compound & case & theory & total dipole moment [D] \\
\hline
gaseous CoFCl(tmeda) & name: chlorofluoro(tetramethylethylenediamine)cobalt & ωB97M-V without VV10//ωB97X-D3(BJ) & 7.85 \\